Simulation summary

Formula  Symmetry  System  Method  Remark  Result
reaction Ni(CH2CHCH2)(Cp)* → Ni(Cp)* + CH2CHCH2* on Si-terminated NiSi2(111) precovered with 5.2 I per nm²  -  supercell area of 1.15 nm²  harmonic transition-state theory on r2SCAN+rVV10//rev-vdW-DF2  the same calculation in rev-vdW-DF2 missed its lab check on clean surfaces' barriers; may be too fast, as any rise to the separated fragments isn't counted  log10(k_f/s⁻¹) at 200 °C 9.2; log10(k_f/s⁻¹) at 300 °C 10.0; log10(k_f/s⁻¹) at 400 °C 10.5
fluorinated ZnO(10-10) surface of wurtzite, 11.9 F per nm²  -  surface O atom (bonded to 4 Zn; 1.6 Å below the adsorbate-free surface's top heavy atom) beside intact adsorbed EtSH, adsorption density 0.75 nm⁻²  HSE06 ΔSCF on r2SCAN+rVV10 geometries  its lab check passed, but had no case like this; the surface is metastable, as it has a lower form; a bond of the surface opens  binding energy E_b of the oxygen 1s level with respect to the vacuum level of the surface without adsorbates (calibrated to one measured line) 537.32 eV; O 1s binding energy shift relative to the substrate peak 0.07 eV
hydroxylated hexagonal La2O3(0001) (10.0 OH/nm²)  -  N atom (in C7H11HfN; bonded to 2 C and Hf; accepting 2 H bonds from O) of the adsorbed product of the step O-H* + O-Hf(C5H5)(NMe2)2* → (O)2Hf(C5H5)(NMe2)* + HNMe2 (earlier: HfCp(NMe2)3 binds at O-H and loses NMe2 as HNMe2), adsorption density 0.83 nm⁻²  r2SCAN on r2SCAN+rVV10 geometries  one of several forms of this termination; the surface is metastable, as it has a lower form; the product may have lower forms  N Bader charge (ground state) -1.29 e
zircon-type hafnium(IV) silicate  -  v_{Hf}–P_{Si} pair, charge 0, spin 1/2, about C1 symmetry, nucleus: O with 1 Si at 1.63 Å and 2 Hf at 2.10 to 2.33 Å, 2.76 Å from the atom with the most spin  r2SCAN on HSE06 geometries  this charge is never the stable one; the sign means little, as η is near 1  nuclear quadrupole coupling constant of ¹⁷O 2.67 MHz
gaseous GeCl3(OtBu)  -  name: (tert-butoxy)trichlorogermane  binary-encounter-Bethe (BEB) theory on G0W0 levels//ωB97X-D3(BJ)  this method missed its lab check  peak electron-impact total ionization cross section (TICS) 25.6 Å²
dissociation of adsorbed Al(CH3)3 into adsorbed Al(CH3)2 and CH3 on the Al/Ni-terminated NiAl(110) surface bearing 1.2 N,N'-diisopropylacetamidinate (iPr-amd) per nm²  -  1.64 nm² cell, iPr-amd: N,N'-diisopropylacetamidinate  optB88-vdW//rev-vdW-DF2  the same calculation in rev-vdW-DF2 missed its lab check on clean surfaces' barriers; the saddle has no imaginary mode on a rigid slab  reverse reaction barrier with respect to separately adsorbed products 0.60 eV
V_O–F complex near the a-ZrO2/a-SiO2 interface  -  1.2 Å into the a-ZrO2 from interface 1  DFT-HSE06  one site in one model; shallow levels aren't counted; includes a wider rearrangement of the stack; its depth differs with its charge  stable charge state q for any E_F in the a-ZrO2 gap 1 e
(111) surface of platinum with 25% of its fcc hollows occupied by oxygen in a 2×2 superstructure  -  C atom (in C9H15Pt; bonded to H, 2 C and Pt; one of 3 alike) of the adsorbed product of the step Pt(MeCp)Me3 → C9H15Pt* + H* (Pt(MeCp)Me3 dissociates at a C-H bond of the ring's methyl), adsorption density 0.94 nm⁻²  r2SCAN on r2SCAN+rVV10 geometries  the program warned about the relaxation's electronic state; the product may have lower forms  C Bader charge (ground state) -0.10 e; Bader charge of C with the core hole (hole charge included) -1.23 e; change in adsorbate Bader electron population from the ground state to the core-hole state (overestimates electron transfer) 0.70; range of initial-state C 1s core-level shifts among like atoms (max − min) 0.09 eV
amorphous Ga2O3  -  O vacancy holding one H (charge 0; as H on metal; the missing O was bonded to 3 Ga; nearest metals Ga at 1.9 Å, Ga at 2.1 Å, Ga at 2.1 Å, Ga at 3.1 Å and Ga at 3.6 Å)  DFT-HSE06  not checked against measurements; a learned potential made the glass  E(q) − [E(q+1) + E(q−1)]/2 (positive means charge state q is never stable) 1.09 eV
a-InGaZnO (In:Ga:Zn = 3:1:1)  -  Zn atom (bonded to 4 O; 2.71 Å from the defect) at interstitial H (charge -1; as a hydroxyl; nearest metals Zn at 2.5 Å, Ga at 2.7 Å, In at 2.7 Å, Zn at 2.7 Å and In at 2.9 Å)  DFT-r2SCAN  such values missed their lab check; a learned potential made the glass; it may ionize in a larger cell; metals trap two of the electrons, and in HSE06 such forms are almost never as stable as charge +1  ⁶⁷Zn NMR quadrupolar coupling parameter C_Q 19.8 MHz; η (EFG) 0.80
wurtzite gallium mononitride  #186  N_{i}–Fe_{Ga} pair, charge +1, spin 5/2, about C1 symmetry, nucleus: Ga with 4 N at 1.90 to 2.01 Å, 3.47 Å from the atom with the most spin  DD-PBE0 on HSE06 geometries  a state with opposed spins is lower; not HSE06's ground state; the isotropic part lacks core polarization  gallium-69 contact hyperfine constant 21.7 MHz; Ga-69 dipolar hyperfine constant A_dip (A∥ = A_iso + 2A_dip) 4.69 MHz
structurally rearranged fluorine-bearing amorphous HfO2 that has adsorbed 5.0 HF molecules per square nanometer  -  1.20 nm² supercell  r2SCAN+rVV10  a rebuilt layer, which a real surface needn't reach; from a provisional projection; one patch of a glass that a learned potential made  bond-averaged ICOHP after surface treatment for the surviving backbonds to F and O of a surface Hf atom with 1 newly attached F -4.27 eV